With rev-vdW-DF2, we obtain for CH3NH2 adsorbed on Rh(111) (remark: this method missed its lab check) a ΔE_ads (negative for stable adsorption) of -1.34 eV and a formation energy taking CH4(g), NH3(g) and H2(g) as reference states of -0.30 eV. Calculations on complex of one Al atom on an V site and one V vacancy in Al3V in I4/mmm (D022 structure) with RPBE + transition-state theory with r²SCAN vibrations (remark: the same calculation in r2SCAN missed its lab check on diffusion in compounds; uses lower magnetic states in which it wasn't relaxed) yield a log10(D_defect,c / cm² s⁻¹) at 300 °C of -36.5. Calculations on an isolated neutral Mn–Au atom pair (lowest electronic state found, relative to the separate atoms) with scalar-relativistic MP2 (remark: not checked against measurements) yield an interatomic potential at 2.2 Å of -1.790 eV. With HSE06 ΔSCF on r²SCAN geometries, we obtain for the metal atom (of those within 4 Å) whose 1s level changes most at an O vacancy (charge +2) in amorphous multicomponent oxide with In, Ga and Zn cations in a mole ratio of 3:2:1 (remark: not checked against measurements; a learned potential made the glass) an In 3d XPS BE shift variability between sites where the probed atom is In (1 SD, n = 4) of 0.24 eV. With r²SCAN on r²SCAN+rVV10 geometries, we obtain for a C atom (in CF2; bonded to 2 F, and to Si and Ge of the surface) of reacted CF2 (inserted into a surface Ge-Si bond) on Si0.5Ge0.5(100)-(2×1):H with one H per dimer atom (coverage 0.82 per nm²) (remark: one random arrangement of the alloy; other products may be lower) a ground-state partial charge on C from Bader analysis of 0.26 e, a Bader charge of C with the core hole (hole charge included) of -0.11 e and a ΔN_Bader of the adsorbate (core-hole state minus ground state, overestimates charge transfer) of 0.65. Calculations on the gas-phase protolysis Al(CH3)3 + H2O2 → Al(CH3)2(OOH) + CH4 with transition-state theory with Eckart tunneling on ωB97M-V//ωB97X-D3(BJ) (remark: this method missed its lab check on rates; overstated, as the saddle lies below the reactants) yield a log10 of the high-pressure-limit rate constant (cm³ molecule⁻¹ s⁻¹) at 100 °C of -13.3, a log10 of the high-pressure-limit rate constant (cm³ molecule⁻¹ s⁻¹) at 200 °C of -13.3, a log10 of the high-pressure-limit rate constant (cm³ molecule⁻¹ s⁻¹) at 300 °C of -13.3 and a log10 of the high-pressure-limit rate constant (cm³ molecule⁻¹ s⁻¹) at 400 °C of -13.3. With r²SCAN, we obtain for H interstitial in amorphous In-Ga-O (In:Ga = 2:1) (180-atom sample no. 8, Fermi level at the conduction band minimum, against ½H2) (remark: a learned potential made the glass; not checked against measurements; the trap may ionise in a larger cell; includes a lasting rearrangement of the glass) a defect formation energy at the lowest-energy site (q = -1, OH beside two trapped electrons) of 0.61 eV. Calculations on a Cl atom (bonded to Hf, and to Hf of the surface) of intact adsorbed HfCl4 on amorphous HfO2 with 6.7 OH per nm² (coverage 0.84 per nm²) with r²SCAN+rVV10 (remark: one small patch, and a learned potential made the glass) yield an interatomic distance between bonded Cl and Hf atoms of 2.51 angstrom, a Cl(adsorbate)-Hf(surface) bond distance of 2.75 angstrom and a height z (z = 0 at the top heavy atom of the adsorbate-free surface) of -0.5 angstrom. Calculations on the dissociation of adsorbed AlF2 into adsorbed AlF and F on Ru(0001) with harmonic transition-state theory on RPBE//rev-vdW-DF2 yield a log10(kf/s⁻¹) at 200 °C of 1.9, a log10(kf/s⁻¹) at 300 °C of 3.8, a log10(kf/s⁻¹) at 400 °C of 5.2 and a base-10 logarithm of the per-site reverse rate constant in s⁻¹ at 300 °C and unit coverages of 10.9. Calculations on *SiCl2I2 → *SiCl2I + *I on C54-TiSi2(111) (Si-terminated) with harmonic transition-state theory on rev-vdW-DF2 (remark: this method missed its lab check on barriers) yield a log10(kf/s⁻¹) at 200 °C of 10.5, a log10(kf/s⁻¹) at 300 °C of 10.9, a log10(kf/s⁻¹) at 400 °C of 11.1, a base-10 logarithm of the per-site reverse rate constant in s⁻¹ at 300 °C and unit coverages of 0.2 and a log10 γ at 300 °C, γ = reaction probability per gas-surface collision of -1.4. With HSE06 on r²SCAN geometries, we obtain for an O atom (bonded to 1 Ga and 2 Zn; 3.16 Å from the defect) at an O vacancy holding one H (charge -1; as H on metal; the missing O was bonded to 4 Zn; nearest metals Zn at 1.8 Å, Zn at 1.8 Å, Zn at 2.2 Å, Zn at 2.7 Å and Zn at 3.3 Å) in amorphous Ga-Zn oxide (Ga:Zn = 1:5) (remark: such values missed their lab check; a learned potential made the glass; metals trap two of the electrons, and in HSE06 such forms are almost never as stable as charge +1) a ¹⁷O C_Q of 5.20 MHz. Calculations on an O atom (of a hydroxyl; neighbours Ga at 2.12 Å (which has 6 O), In at 2.18 Å (6 O), In at 2.33 Å (6 O); H at 0.978 Å; 0.98 Å from the defect) at interstitial H (charge +1; as a hydroxyl; nearest metals In at 2.6 Å, In at 2.8 Å, Ga at 2.8 Å, In at 2.9 Å and Ga at 3.1 Å) in amorphous multicomponent oxide with In, Ga and Zn cations in a mole ratio of 2:1:1 (1 eV broadening, energy scale calibrated to ZnO's measured peak) with r²SCAN with half a core hole (remark: such values missed their lab check; a learned potential made the glass) yield an oxygen K-edge photoabsorption onset (defined by σ reaching 0.25 Mb) of 533.65 eV, an O K-edge absorption centroid position in the 528–548 eV window of 539.92 eV, a photon energy of the 1st of 2 absorption maxima at the oxygen K edge of 535.8 eV and an O K-edge absorption peak energy (2nd of 2 peaks) of 537.8 eV. Calculations on the gas-phase dissociation NEtMe → CH3CH2NCH2 + H (parent molecule: ethylmethylaminyl radical) with CCSD(T)//ωB97X-D3(BJ) (remark: not checked against measurements) yield a dissociation energy at 0 K of 1.41 eV. Calculations on HfO2 in the tetragonal P42/nmc phase with 6.25% scandium and 6.25% tantalum substitution on the cation sublattice (stress-free, one quasi-random Hf28Sc2Ta2O64 cell) with HSE06 (remark: not checked against measurements; the tetragonal cell is distorted, and is tetragonal only on average) yield a calculated band gap Eg (counting any defect levels) of 5.55 eV. Calculations on O substituting for Al in an off-center position in Al3Ir in P6_3/mmc (the 2b Al site) with r²SCAN (remark: the lattice has imaginary phonons in one or more functionals) yield a relaxation volume V_rel calculated with a supercell of 192 lattice sites of 2.3 Å^3, a shortest defect–Al distance of 1.78 angstrom, a displacement of the O defect atom from its site center of 1.36 angstrom and a Bader charge of the O defect atom of -1.57 e. With TASK on r²SCAN+rVV10 geometries, we obtain for a shorted capacitor of polar (Pca21) Hf0.5Zr0.5O2 (001) on Ti-ended TiN(111) and under W(110) (8 cation planes thick, ordered alloy, rock-salt TiN and bcc W strained to fit the film, abrupt single-domain model, polarization counted from cubic fluorite, polarized away from the top interface) (remark: the same calculation in HSE06 missed its lab check; the film became distorted at an interface) a conduction-band offset from the electrode Fermi level (P away from the interface) of 1.63 eV, an EC − EF at the interface that the polarisation points towards of 0.63 eV, a φBp at the interface where P points from the electrode into the film of 3.67 eV and a Φp (P pointing toward the interface) of 4.67 eV.